{"formula": "Ge dangling bond with three Ge back-bonds in the near-interface region of Ge(110) covered by GeO2", "case": "0.7 Å into the Ge from interface 2", "xc": "HISS", "remark": "one site in one model; the same calculation in HSE06 failed its lab check on Si and SiC", "thermodynamic transition level ε(0/-1) relative to the Ge valence band maximum [eV]": 0.41}
{"formula": "O vacancy with 2 H atoms added near the interface between HfO2 and Ge(001)", "case": "0.4 Å into the amorphous HfO2 from interface 1, the upper (001) face of Ge against HfO2", "xc": "HISS", "remark": "one site in one model; one charge is only metastable; includes a wider rearrangement of the stack; its rebonding leaves an atom further out short of a bond; the same calculation in HSE06 missed its lab check", "thermodynamic transition level ε(0/-1) relative to the Ge valence band maximum [eV]": 2.47}